Simulation summary

According to optB88-vdW//rev-vdW-DF2, the elementary step cyclo[CCHCHCHCH]* → cyclo[CCCHCHCH]* + H* on D0₂₃-type ZrAl3(110) with Al termination (remark: the same calculation in rev-vdW-DF2 missed its lab check) has an activation barrier from the adsorbed reactant of 1.06 eV.
At the RPBE//rev-vdW-DF2 level, the reaction MoO2(acac)2* → MoO(acac)2* + O* on Mo(110) precovered with 9.1 NH per nm² (1.75 nm² cell, acac: acetylacetonate) (remark: the layer rearranges into a higher form than its reference, and a lower one may exist; the layer has a lower arrangement that the search missed; the barrier may be too high, as the path starts above the reactants' lowest state) shows an activation barrier from the adsorbed reactant of 2.38 eV.